Simulation summary

Formula, Space group, System, Method, Remark, Result
Ga3B3N5As, P3m1, (0001) in-plane biaxial strain of -0.75%, r²SCAN+rVV10, -, "density of states within about 0.4 eV of the Fermi level 0.111 states/eV per atom; energy relative to the unstrained cell 1.927 meV/atom; mean in-plane stress, positive in tension -3.610 GPa"
RhCo4Ni, Cm, -, PBE, -, density of states within about 0.2 eV of the Fermi level 1.011 states/eV per atom; spin polarisation near the Fermi level -53.40 %; largest spin moment on one atom 1.757 μB
ordered InSe0.5S0.5, -, free-standing 2D crystal, PBEsol+D3, -, computed smallest direct gap 1.935 eV
ordered Ga0.5Al0.5, C2/m, (001) in-plane biaxial strain of +3%, LDA, "doubtful: the k-mesh, or the interpolation on it, may be too coarse", density of states within about 0.2 eV of the Fermi level 0.374 states/eV per atom